DFT results

When an O atom (bonded to 1 In and 2 Ga at 1.82 to 2.10 Å) (the lower in coupling of 2 such) in InGaZnO4 in a low-density amorphous state at 4.75 g/cm³ (quenched, defect-free, sample ID 4) is calculated with r2SCAN (remark: such values missed their lab check; a learned potential made the glass), the ¹⁷O QCC (C_Q) is 3.94 MHz and the electric-field-gradient (EFG) asymmetry η is 0.55.